{"compound": "Cs2NiFeO4", "space_group": "P21/c, #14", "method": "r2SCAN+U", "volume [Å³/atom]": 18}
{"compound": "ordered CuTe0.2S0.8", "space_group": "R-3m, #166", "method": "r2SCAN+rVV10", "volume [Å³/atom]": 18}
{"compound": "Ba4CaGe", "space_group": "Cm, #8", "method": "DFT-r2SCAN", "volume [Å³/atom]": 50}
{"compound": "Tl2W2O7", "space_group": "P-1", "method": "DFT-r2SCAN", "volume [Å³/atom]": 17}